First-principles data

ZrCuSn (space group Pnma, No. 62) by LDA (remark: doubtful: it includes the strain energy of another functional's geometry) -> E$_f$ -0.41 eV atom⁻¹
Zr$_2$TiTe$_6$ (space group C2/m, No. 12), sheet, 1L by HSE06+D3(BJ) (remark: doubtful: it includes the strain energy of another functional's geometry) -> E$_f$ -0.74 eV atom⁻¹
ZrSnS4 (space group Cm), sheet, 1 layer by rVV10 -> E$_f$ -0.95 eV atom⁻¹
Ca4RuO6 (space group R-3c) by PBEsol -> E$_f$ -2.54 eV atom⁻¹
YBiNb$_2$O$_8$ (space group I-4, No. 82) by SCAN+rVV10 (remark: doubtful: it includes the strain energy of another functional's geometry) -> E$_f$ -2.96 eV atom⁻¹
NbO$_2$ (niobium dioxide) (space group P2$_1$/c, No. 14) by vdW-DF-cx (remark: doubtful: it includes the strain energy of another functional's geometry) -> E$_f$ -2.74 eV atom⁻¹; vs experimental value: NbO2 (I41/a): formation enthalpy = -799 kJ/mol (298 K)
Co4Pt3Mn2 (space group C2/m) by r2SCAN (remark: doubtful: it relaxed to a cell whose proportions differ from the given one's by over 8%) -> E$_f$ -0.20 eV atom⁻¹
Sr5CaSSe3Te2 (space group Cm) by PBEsol -> E$_f$ -1.93 eV atom⁻¹
BaSr2CaMg4Co4Ga8 (space group I4/mmm) by r²SCAN+rVV10 (remark: doubtful: it includes the strain energy of another functional's geometry) -> E$_f$ -0.24 eV atom⁻¹
Ca$_2$Ni$_2$Ge (space group C2/c, No. 15) by PBEsol -> E$_f$ -0.43 eV atom⁻¹
Ba4Ca3MgGe4 (space group Pm) by r2SCAN -> E$_f$ -0.68 eV atom⁻¹
La$_2$CuNiRu$_2$Ge$_4$ (space group C222, No. 21) by PBEsol -> E$_f$ -0.59 eV atom⁻¹
PbTa2V2O11 (space group R-3m) by WC (remark: doubtful: it includes the strain energy of another functional's geometry) -> E$_f$ -2.65 eV atom⁻¹
Ba$_2$Mg$_2$BiSbH$_2$ (space group P2$_1$/m, No. 11) by LDA (remark: doubtful: it includes the strain energy of another functional's geometry) -> E$_f$ -0.74 eV atom⁻¹
CdSeO4 (space group Pmn21) by PBEsol -> E$_f$ -0.90 eV atom⁻¹; vs experimental value: CdSeO4 (phase not stated): formation enthalpy = -151.3 kcal/mol (298 K)
YScCTe (space group P6$_3$mc, No. 186) by PET-OMAD-S (machine-learned potential) -> E$_f$ -0.93 eV atom⁻¹